Computed values

With rev-vdW-DF2, we obtain for trigonal MoTi<sub>3</sub>S<sub>2</sub>Se<sub>6</sub> [#156] a calculated density of 5.172 g/cm^3, a mean nearest-neighbour (NN) spacing of 2.517 Å, an a-axis lattice constant of 3.390 Å, a c lattice constant of 25.09 Å and a mean bond length between the Ti site and its 6 nearest neighbours of 2.536 Å.

Calculations on a sheet of WSSe (+1.5% biaxial strain in its plane) with GFN1-xTB (tight binding) yield a lowest ω<sub>opt</sub>(Γ) (< 0 if imaginary) of 209.2 cm-1.

Calculations on rhombohedral BiNbLi<sub>2</sub>O<sub>6</sub> [#146] (biaxial ε<sub>∥</sub> = +3%, (0001) plane) with PBEsol yield an a-axis lattice constant of 5.506 Å, a c lattice constant of 14.16 Å, a calculated density of 5.518 g/cm^3, a mean nearest-neighbour (NN) spacing of 2.042 Å, a shortest bond length from Nb to its first coordination sphere of 1.915 Å and a longest center-to-vertex distance in the Nb coordination polyhedron of 2.128 Å.

Calculations on tetragonal ZrTi<sub>2</sub>Si<sub>2</sub> [#139] with MACE-MPA-0 (machine-learned potential) (remark: without LO-TO splitting) yield an ω<sub>max</sub>(Γ) of 478 cm-1.

Calculations on ScBi2FeO6 [R3] with PBE (remark: doubtful) yield an electron effective mass m* of 3.80 m_e.

Calculations on trigonal Al<sub>3</sub>P<sub>2</sub>As [#164] with GFN1-xTB (tight binding) (remark: without LO-TO splitting) yield an ω<sub>max</sub>(Γ) of 281 cm-1.

Calculations on orthorhombic Ta<sub>2</sub>Au<sub>2</sub>P<sub>3</sub>Cl<sub>3</sub> [#38] with SCAN (remark: doubtful: it includes the strain energy of another functional's geometry) yield a formation energy per atom of -0.4 eV atom⁻¹.

With PET-OMat-S (machine-learned potential), we obtain for monoclinic Ni<sub>4</sub>EuBaP<sub>4</sub> [#12] (remark: without LO-TO splitting) an ω<sub>max</sub>(Γ) of 340 cm-1.

Calculations on hexagonal CuCo [#194] with EAM (force field) yield a lowest ω<sub>opt</sub>(Γ) (< 0 if imaginary) of 79.27 cm-1.

Calculations on trigonal ZrHfS<sub>3</sub>Se [#156] with PBE (remark: doubtful: it includes the strain energy of another functional's geometry) yield a formation energy per atom of -1.5 eV atom⁻¹.

With PBE, we obtain for rhombohedral Ge<sub>5</sub>Si<sub>9</sub> [#160] (biaxial ε<sub>∥</sub> = -3%, (10-10) plane) a calculated E<sub>g</sub> of 0.0 eV.

With PBE, we obtain for a 2D sheet of PtSnS<sub>4</sub> (under an in-plane biaxial strain of +2%) a calculated E<sub>g</sub> of 1.3 eV.